Task: estimate the r2SCAN meta-GGA result for rhombohedral Al3V3O8 (space group R-3m, #166) (remark: the magnetic order is undecided).
Answer: largest atomic moment 1.93 μB, magnetisation 0.00 T, size of the spin polarisation at Fermi level 0.00 % and lead of parallel spins over the best other order -196.5 meV per magnetic atom

Q: What does r2SCAN meta-GGA give for cubic Ca4Ru6O19 (space group I23, #197)?
A: The largest atomic moment is 1.34 μB, the magnetisation is 0.00 T and the lead of parallel spins over the best other order is -164 meV per magnetic atom.

Task: estimate the r2SCAN meta-GGA result for orthorhombic Cs2Mn2ZnAlAs4 (space group C222, #21) (remark: the magnetic order is undecided).
Answer: largest atomic moment 4.02 μB, magnetisation 0.39 T, size of the spin polarisation at Fermi level 100 % and lead of parallel spins over the best other order 1 meV per magnetic atom

Task: estimate the r2SCAN meta-GGA result for rhombohedral Co5Ir (space group R3m, #160).
Answer: largest atomic moment 2.02 μB, magnetisation 0.00 T, size of the spin polarisation at Fermi level 0.00 % and lead of parallel spins over the best other order -4 meV per magnetic atom

Task: estimate the HSE06 hybrid DFT result for rhombohedral CoHf(BO3)2 (space group R-3, #148) (remark: the magnetic order is undecided).
Answer: largest atomic moment 2.67 μB, magnetisation 0.00 T and lead of parallel spins over the best other order 0.0 meV per magnetic atom

Q: What does r2SCANh give for triclinic Sr16OsW7O40 (space group P1, #1) (remark: the magnetic order is undecided)?
A: The largest atomic moment is 0.79 μB and the magnetisation is 0.03 T.

Task: estimate the r2SCAN meta-GGA result for cubic Lu3ZrC3 (space group I4_132, #214) (remark: the magnetic order is undecided).
Answer: largest atomic moment 0.03 μB, magnetisation 0.10 T and size of the spin polarisation at Fermi level 13 %

Q: What does r2SCAN+U give for orthorhombic ScIrMo2O8 (space group Immm, #71)?
A: The largest atomic moment is 0.60 μB, the magnetisation is 0.00 T and the lead of parallel spins over the best other order is -15.7 meV per magnetic atom.